Computed values

## V₆MoWMn₈ (Fmmm, orthorhombic)
r²SCAN results
Mo–neighbour distance averaged over the 8 closest atoms: 2.521 angstrom

## Nb5V2CN6 (P3m1)
r²SCAN results
formation energy per atom: -1.2 eV per atom

## Ti₄Zr₂CoRh₅ (I4/mmm, tetragonal)
GGA-PBEsol results
formation energy per atom: -0.7 eV per atom

## Sn₂NiF₆, sheet
N12 results
highest spin magnetic moment among all atomic sites: 1.625 μ_B

## Ga₃Al₅P₄As₄ (R3m, rhombohedral), neutral arsenic vacancy (VAs) (next to 4 Al), 48-atom supercell
r2SCAN+D3(BJ)-ATM results
remark: doubtful
net spin magnetisation per cell: 1 μ_B
highest spin magnetic moment among all atomic sites: 0.123 μ_B

## Zr5Si3 (P-31m), Al substituting for Si, 1 in 18
LDA results
average DOS within approximately ±0.4 eV of the Fermi level: 0.543 states/eV per atom

## Zn2SnSiN4 (Pmn21), Ge substituting for Si, 1 in 4
r2SCAN+rVV10 results
computed widest gap in the density of states around E_F: 1.492 eV
computed HOMO-LUMO gap: 1.492 eV

## NaBa₄CuC₂O₁₀ (I4̄2m, tetragonal), neutral carbon vacancy (VC), 36-atom host supercell, chemical potentials taken from the elemental phases
r²SCAN results
ΔE_f: 7.0 eV

## InSn3 (I4/mmm), Cd substituting for In, 1 in 9
HSE03 results
average DOS within approximately ±0.4 eV of the Fermi level: 0.486 states/eV per atom

## Ta₃Cr (P4/mmm, tetragonal)
AM05 results
average DOS within approximately ±0.4 eV of the Fermi level: 1.150 states/eV per atom

## InGa₃P₂As₂(010) (Cm, monoclinic), 10.0 Å thick
BLYP+D3 results
ionization energy: 4.8 eV

## Ta₃Co₄Ge₂Si₂ (Immm, orthorhombic)
PET-OMat-S (machine-learned potential) results
atomic volume: 13 Å3/atom

## CrRu₃(112̄0) (P6̄m2, hexagonal), 8.0 Å thick
r2SCAN+rVV10 results
workfunction: 4.5 eV

## Y6SiC2I6 (C2/m)
rev-vdW-DF2 results
computed energy gap: 0.3 eV

## ZrMoO₄(110) (I4₁/amd, tetragonal), 8.8 Å thick
LDA results
remark: doubtful: it includes the strain energy of another functional's geometry
surface energy: 1.8 J/m2

## Ni₄Si (I4/m, tetragonal), zinc atom occupying a nickel lattice site (ZnNi), 25% Zn doping
r²SCAN results
unit cell dimension c: 3.893 angstrom
average distance from the impurity site to the 12 nearest atoms: 2.556 angstrom
relative change in volume per atom: 5.816 %